Computed values

Task: estimate the r2SCAN result for the Co$_{4}$Ir$_{5}$(010) surface [Immm, orthorhombic] (Ir (out of Co$_{2}$Ir) termination above 2 Co (out of Co$_{2}$Ir), 3 Ir, Co$_{2}$Ir, Co$_{2}$Ir and 3 Ir).
Answer: Co magnetic moment (topmost sites, within atomic spheres) 2.08 μB and Ir magnetic moment (topmost sites, within atomic spheres) 0.00 μB

Q: What does r2SCAN+rVV10 give for CmBr$_{3}$ [Cmcm, orthorhombic]?
A: The energy per unit area required to peel a layer from the bulk is 15.4 meV/Å², the exfoliation energy is 71 meV per atom and the ionisation energy of the monolayer is 7.16 eV.

Task: estimate the r2SCAN+rVV10 with HSE06 band edges result for Ni on Ge's site in GeO [Pca21].
Answer: photoluminescence linewidth at 300 K for recombination of a valence-band hole with the defect in charge state -2 0.43 eV

Task: estimate the r2SCAN result for the (101) surface of HfNi2Si2 [I4/mmm] (ending in Hf over Ni and, on the other side, ending in Ni over Si).
Answer: average surface energy 2.37 J/m² and mean tensile surface stress averaged over in-plane directions 0.8 N/m

Task: estimate the HSE06 result for Zn interstitial migration in SiC (silicon carbide) (4H, neutral charge state) (remark: this method missed its lab check).
Answer: activation energy for migration in the (0 0 1) plane 0.86 eV

Q: What does r2SCAN+rVV10 with HSE06 band edges give for the point defect Cd$_{\mathrm{i}}$ in Ruddlesden-Popper rubidium tetrachlorocadmate (under the most favorable growth conditions for the defect) (remark: further charges may be stable)?
A: The defect formation energy at mid-gap is -0.36 eV.

Task: estimate the r2SCAN with HSE06 band edges result for Dy on Cd's site in Cu2CdSnSe2S2 [C2] (in the growth that favours it most).
Answer: E$_{form}$ at the VBM (q = +1) 0.68 eV, E$_{form}$ at the VBM (q = 0) 1.53 eV and E$_{form}$ at the VBM (q = -1) 3.13 eV

Q: What does r2SCAN give for the Gd$_{3}$NbO$_{7}$(010) surface [P$\bar{1}$, triclinic] (half a layer of O termination above 2 O, O, Gd$_{2}$Nb$_{2}$, O, 2 O, 2 O and 2 O, from the bulk band edges)?
A: The ionization potential (IP) is 6.51 eV.